compound	symmetry	case	theory	ionization potential (IP) [eV]
GaCuTeSe(110) surface	I2<sub>1</sub>2<sub>1</sub>2<sub>1</sub>	CuGaTe<sub>2</sub>-terminated, with CuGaSe<sub>2</sub> beneath, from the bulk band edges	r²SCAN+rVV10	4.9
Fe<sub>2</sub>Mg<sub>3</sub>O<sub>7</sub>(100) surface	Cmc2<sub>1</sub>	O-terminated, with Mg beneath, from the bulk band edges	DFT-HSE06	5.9
HgCu<sub>2</sub>SiTe<sub>2</sub>Se<sub>2</sub>(100) surface	C2	terminated by half a plane of Cu, with Te beneath, from the bulk band edges	DFT-HSE06	4.9
Ga<sub>2</sub>Cu<sub>2</sub>TeS<sub>3</sub>(20-1) surface	C2	S-terminated, with Ga beneath, from the bulk band edges	DFT-r2SCAN	5.2
Cs2CrO4	Pnma	(100) surface, ending in Cs over 2 O, O, Cr and O, from the bulk band edges	DFT-HSE06	7.0
Fe<sub>2</sub>Rb<sub>8</sub>O<sub>7</sub>(010) surface	P2<sub>1</sub>/c	Rb-terminated, with Rb, O, FeO<sub>2</sub>, Rb, Rb, O, Rb, Rb, FeO<sub>2</sub>, O, Rb, Rb, Rb, Rb, O, FeO<sub>2</sub>, Rb and Rb beneath, from the bulk band edges	DFT-HSE06	2.5
BaRe<sub>2</sub>O<sub>8</sub>·H<sub>2</sub>O(001) surface	P-1	O-terminated, with O, O and Re beneath, from the bulk band edges	DFT-r2SCAN	7.8
Y<sub>3</sub>CeS<sub>6</sub>(100) surface	P2<sub>1</sub>/m	Ce-terminated, with S beneath, from the bulk band edges	DFT-r2SCAN	3.9